First-principles data

[r²SCAN] underdense amorphous InGaZnO4 of density 4.75 g/cm³, O atom (bonded to 2 Ga and 1 Zn; 3.25 Å from the defect) at an O vacancy (charge 0; the missing O was bonded to 1 In and 2 Ga; nearest metals In at 1.6 Å, Ga at 1.6 Å, Ga at 2.5 Å, Ga at 3.3 Å and Ga at 3.6 Å) (remark: not checked against measurements; a learned potential made the glass; includes a lasting rearrangement of the glass; with the core hole its sign may differ): initial-state oxygen 1s core-electron binding energy minus its mean value in the film without defects = -0.10 eV, defect-induced initial-state shift in the O 1s binding energy of the same atom = -0.52 eV